Computed values

formula, case, theory, remark, result
a-Sn-Zn-O (Sn:Zn = 2:1) containing an H_i defect, "EF = EC, 9 sampled sites capable of trapping electrons", HSE06 (relaxed in HSE06), a learned potential made the glass; not checked against measurements, share of sites whose stable charge is +1 100 %
interstitial H in amorphous In-Ga-Sn-Zn oxide (In:Ga:Sn:Zn = 2:1:1:2), "18 sampled sites that can trap electrons, Fermi level at the conduction band minimum", DD-PBE0, a learned potential made the glass; not checked against measurements, share of sites whose stable charge is +1 89 %; share of sites whose stable charge is -1 11 %